First-principles data

LAK on r2SCAN geometries predicts that a Zn atom (neighbours O at 1.93, 2.01 and 2.06 Å; H at 1.89 Å; nearest metal In at 2.79 Å; 1.77 Å from the defect) at an O vacancy holding one H (charge 0; as H on metal; the missing O was bonded to 3 In and 1 Zn; nearest metals Zn at 1.8 Å, In at 1.9 Å, In at 2.3 Å, In at 2.3 Å and Ga at 3.5 Å) in InGaZnO$_4$ in the amorphous state (remark: a learned potential made the glass; it may ionize in a larger cell; this form is never the stable one in HSE06) has a net s spin on the atom (in its PAW sphere) of 0.023 electrons, a net p spin on the atom (in its PAW sphere) of 0.020 electrons and a net d spin on the atom (in its PAW sphere) of 0.012 electrons.